Calculated properties

formula & space group & system & theory & remark & result \\
\hline
HfTa$_{2}$Pt$_{2}$S$_{10}$ & C2/m & (100) plane strained biaxially by +1.5% & r²SCAN & - & electronic density of states near the Fermi level (within about 0.4 eV) 0.312 states/eV per atom \\
CoPdNi$_{4}$ & P2/m & - & PBEsol+SOC & - & electronic density of states near the Fermi level (within about 0.4 eV) 1.445 states/eV per atom; largest single-site spin moment (m$_{max}$) 1.832 μB; largest absolute orbital contribution to an atom's magnetic moment 0.098 μB \\
PtAg$_{5}$ & P2/m & - & MS1 & - & electronic density of states near the Fermi level (within about 0.4 eV) 0.275 states/eV per atom \\
Ga$_{3}$N$_{2}$As & P3m1 & (10$\bar{1}$0) plane strained biaxially by +1% & r2SCAN+rVV10+SOC & - & electronic density of states near the Fermi level (within about 0.4 eV) 0.089 states/eV per atom; E$_{strained}$ − E$_{unstrained}$ 2.283 meV/atom; mean in-plane normal stress in the tension-positive convention 2.412 GPa \\
Nb$_{5}$Ge & Cmmm & - & LDA & - & electronic density of states near the Fermi level (within about 0.4 eV) 0.884 states/eV per atom \\
V$_{4}$Rh$_{4}$Zn$_{3}$In & I4mm & - & r²SCAN & - & electronic density of states near the Fermi level (within about 0.4 eV) 0.772 states/eV per atom; maximum zone-centre phonon frequency ω$_{max}$ of the modelled cell 322.3 cm^-1 \\
Zr$_{2}$Ti$_{2}$SiGe & Imma & - & HISS & - & electronic density of states near the Fermi level (within about 0.4 eV) 0.549 states/eV per atom; excess enthalpy over a mechanical mixture of P4/nmm ZrTiSi and P4/nmm ZrTiGe -1.491 meV/atom \\
Hf$_{2}$ZrN$_{2}$ & C2/m & - & rev-vdW-DF2 & - & electronic density of states near the Fermi level (within about 0.4 eV) 0.429 states/eV per atom \\
TaFeNi$_{2}$ & I4/mmm & - & LDA & - & electronic density of states near the Fermi level (within about 0.4 eV) 0.870 states/eV per atom; spin polarisation in the vicinity of the Fermi level -44.91 %; largest single-site spin moment (m$_{max}$) 1.535 μB \\
Ca$_{4}$Mn$_{4}$Sn$_{3}$Ge & I4mm & - & HSEsol & not the ground state & electronic density of states near the Fermi level (within about 0.4 eV) 0.314 states/eV per atom; spin polarisation in the vicinity of the Fermi level -39.68 %; largest single-site spin moment (m$_{max}$) 4.481 μB \\
Hf$_{2}$ZrPt$_{3}$Ni$_{3}$Zn$_{3}$ & Imm2 & - & HSE & - & electronic density of states near the Fermi level (within about 0.4 eV) 0.469 states/eV per atom \\
Ca$_{4}$Sn$_{2}$Te$_{7}$Se & Pm & - & SCAN+rVV10 & doubtful & electronic density of states near the Fermi level (within about 0.4 eV) 0.354 states/eV per atom \\
BaSi2 & P63/mmc & on the lattice of SrSi2 & HSE & - & electronic density of states near the Fermi level (within about 0.4 eV) 0.263 states/eV per atom \\
Mg$_{4}$ScAg$_{3}$ & Im$\bar{3}$m & - & SCAN & - & electronic density of states near the Fermi level (within about 0.4 eV) 0.597 states/eV per atom \\
In7N3As3Sb & Imm2 & - & r²SCAN & - & electronic density of states near the Fermi level (within about 0.4 eV) 0.127 states/eV per atom \\
MgY$_{2}$ & P4/mmm & - & GGA-PBEsol & - & electronic density of states near the Fermi level (within about 0.4 eV) 1.267 states/eV per atom; maximum zone-centre phonon frequency ω$_{max}$ of the modelled cell 227.1 cm^-1 \\